Computed values

| crystal | system | functional | remark | result |
|---|---|---|---|---|
| cubic GaAs | vacancy-Zn pair (VAs–ZnGa), charge +2, atom: As with 1 Zn at 2.38 Å and 3 Ga at 2.43 to 2.46 Å, 2.4 Å from the defect | HSE06 ΔSCF on r²SCAN geometries | such values missed their lab check; one k-point can split like atoms by about 0.3 eV | core-level As 3d binding-energy shift (relative to the perfect crystal) 0.19 eV |
| cubic AlAs | O-O pair (OAs–OAs), charge +2, atom: As with 4 Al at 2.45 to 2.58 Å, 3.8 Å from the defect | r²SCAN ΔSCF | such values missed their lab check; one k-point can split like atoms by about 0.3 eV | core-level As 3d binding-energy shift (relative to the perfect crystal) 0.64 eV; initial-state part of the As 3d shift (relative to the perfect crystal) 0.69 eV; final-state (screening) part of the As 3d shift (relative to the perfect crystal) -0.05 eV |